Simulation summary

DFT-r2SCAN predicts that TiWC2 [R-3m] has a G-modulus of 230 GPa and a Young's modulus of 557 GPa.
r2SCAN+rVV10 predicts that half-Heusler TiNiGe [F-43m] has a G-modulus of 96 GPa and a Young's modulus of 241 GPa.
DFT-r2SCAN gives barylite-1O (BaBe$_2$Si$_2$O$_7$) a G-modulus of 70 GPa and a Young's modulus of 168 GPa.
DFT-r2SCAN gives Ni2Te3O8 [C2/c] a G-modulus of 39 GPa and a Young's modulus of 95 GPa.
DFT-r2SCAN predicts that CsHo$_2$Te$_3$ [#187] has a G-modulus of 20 GPa and a Young's modulus of 51 GPa.
DFT-r2SCAN gives MgCo$_2$O$_4$ [#63] a G-modulus of 125 GPa and a Young's modulus of 316 GPa.
r2SCAN+U predicts that Dy4HfMo3O14 [R-3] has a G-modulus of 95 GPa and a Young's modulus of 246 GPa.
DFT-r2SCAN predicts that BeSi$_2$S [#160] has a G-modulus of 61 GPa and a Young's modulus of 148 GPa.
DFT-r2SCAN gives FeCo2Be [P4/mmm] a G-modulus of 113 GPa and a Young's modulus of 282 GPa.
DFT-r2SCAN predicts that Sc$_4$In$_4$N [#123] has a G-modulus of 54 GPa and a Young's modulus of 134 GPa.
DFT-r2SCAN predicts that CaGaB$_2$O$_5$(OH) [#33] has a G-modulus of 41 GPa and a Young's modulus of 107 GPa.
r2SCAN+U predicts that CuVO$_2$ [#12] has a G-modulus of 48 GPa and a Young's modulus of 131 GPa.